Calculated properties

* CaSrCsO₆Br (R3, no. 146): SevenNet-l3i5 (machine-learned potential) volume 16.9 Å³ per atom
* SrPtCuGa2 (P4/nmm), +0.5% biaxial strain in the (001) plane: PET-MAD-S 1.6 (machine-learned potential) volume 19.5 Å³ per atom